Calculated properties

VMoF6 (I4/mmm) by N12 -> N(E) within ~0.4 eV of E_F 0.484 states/eV per atom, degree of spin polarisation around E_F 95.59 %, maximum atom-resolved spin moment 2.194 μB
monoclinic As₅La₆P (C2/m, no. 12), shear strain of +3% between the [001] and [010] directions by GGA-PBEsol -> N(E) within ~0.4 eV of E_F 0.180 states/eV per atom, strain energy per atom 3.517 meV per atom, shear stress τ 1.325 GPa
In8Ge3 (C2/m), +3.6% biaxial strain in the (001) plane by GGA-PBEsol (remark: doubtful) -> N(E) within ~0.4 eV of E_F 0.453 states/eV per atom, strain energy per atom 4.414 meV per atom
orthorhombic Au₄BiIn₂Sb (Cccm, no. 66) by HSE (remark: doubtful) -> N(E) within ~0.4 eV of E_F 0.367 states/eV per atom